First-principles data

With DFT-r2SCAN, we obtain for Ni31FeMo16 [Fmm2, no. 42] an average volume per atom of 12.1 Å³/atom.

With DFT-r2SCAN, we obtain for the (30-31) surface of ZnMgY [P-62m, no. 189] a work function φ of 3.50 eV.

With DFT-r2SCAN, we obtain for Zn2Ag13 [C2/m, no. 12] a modulus of rigidity of 29 GPa and an elastic modulus (E) of 79 GPa.

Calculations on the (010) surface of Bi3Mn2O6Cl [P2/c] with the study of adsorption in HSE06 (starting from r2SCAN's structures) yield a ΔE_ads(CO) at the HSE06 level of 0.00 eV.